cubic sodium platinum germanide (NaPtGe) (space group No. 198); r²SCAN; cell volume per atom 23.3 Å³/atom